Simulation summary

r2SCAN run on silver indium fluoride AgInF4 (#15) finished: volumetric mass density = 5.73 g/cm3, energy above the lowest-energy combination of other phases = 45 meV atom⁻¹, E_coh = 3.69 eV/atom